Formula, Space group, System, Method, Energy relative to the unstrained cell [meV/atom], Shear stress [GPa]
CGe2Si5, "I-42m, no. 121", +0.75% shear strain between [110] and [001], PET-OMat-S+D3(BJ) (machine-learned potential), 0.272, 0.649